Formula & System & Method & Remark & Stable charge across the gap of amorphous In2O3 [e] \\
\hline
extra H atom at an interstitial site near the amorphous HfO$_{2}$/amorphous In$_{2}$O$_{3}$ interface & on the a-In$_{2}$O$_{3}$ side, 6.8 Å from interface 2, bonds: 1 O at charge +1, 2 In at charge -1 & HSE06 & one site in one model; shallow levels aren't counted & 1 \\